Calculated properties

formula & symmetry & case & theory & remark & result \\
\hline
an extra Ag atom in hydrogenated amorphous silicon carbonitride (SiCN:H) with 39% H & - & charge +1, mean over cells' lowest sites & DFT-r2SCAN & the glass is a bond-switching model & net Bader charge of Ag 0.55 e; total spin magnetic moment 0.0 μB \\
one extra Ag atom in organosilicate glass (SiCOH) with a 1:1 methyl:Si ratio & - & for q = +2, averaged over cells with only the lowest-energy site of each counted & DFT-r2SCAN & the glass is a bond-switching model & net Bader charge of Ag 0.89 e; total spin magnetic moment 1 μB \\
Pd$_2$Si & P$\bar{6}$2m, hexagonal & substitutional silver impurity at the palladium site, lowest-energy inequivalent site & DFT-r2SCAN & - & Ag Bader charge 0.12 e; local magnetic moment on Ag 0 μB; V$_{rel}$ 2.9 Å³; minimum Ag-Si distance 2.67 angstrom; minimum Ag-Pd distance 2.79 angstrom \\
HfB$_2$ & P6/mmm, hexagonal & silver interstitial migration & DFT-r2SCAN & - & Bader charge on Ag at the saddle point -0.55 e; magnetic moment of Ag at the transition state 0 μB; relaxation volume at the saddle point 27.7 Å³; shortest Ag–B separation in the transition-state geometry 1.91 angstrom; shortest Ag–Hf separation in the transition-state geometry 2.22 angstrom \\
amorphous Si$_2$N$_2$O with one added Ag atom & - & for q = -1, averaged over cells with only the lowest-energy site of each counted & DFT-r2SCAN & a learned potential made the glass; the guest binds to a flaw of the glass in some cells & net Bader charge of Ag 0.26 e; total spin magnetic moment 0.0 μB \\
amorphous Ir$_{45}$Ta$_{55}$ with one added Ag atom & - & geometry-optimized from the largest cavities, site average & DFT-r2SCAN & a learned potential made the glass & Bader effective charge of Ag at its stable site, positive for electron loss -0.47 e; atomic volume of Ag at its relaxed site from Bader analysis 16.8 Å³; magnetic moment of Ag at its equilibrium site 0 μB; minimum interatomic distance to Ag at its resting site 2.64 angstrom \\
Rh & Fm$\bar{3}$m, cubic & cleavage along a (111) plane doped with Ag at Rh sites, Γ_Ag = 4.0 nm⁻² (1 per 4 primitive 2D cells), cell charge q = 0, cut between atomic planes spaced by 2.19 Å, post-cleavage state with Ag on the geometry-optimized surface & DFT-r2SCAN & r2SCAN probably overstates the clean faces' magnetism & Ag Bader charge 0.07 e; minimum Ag-Rh distance 2.717 angstrom; Ag height above the topmost host atom 0.40 angstrom \\